DFT results

formula & symmetry & method & refractive index at 589 nm (along b) & refractive index at 589 nm (at 9° from a) & refractive index at 589 nm (nearly perpendicular to the ab plane) \\
\hline
LiTlMnCl₄ & #11 & r2SCAN+U+rVV10 shifted to the HSE06 gap & 1.90 & 1.90 & 1.97 \\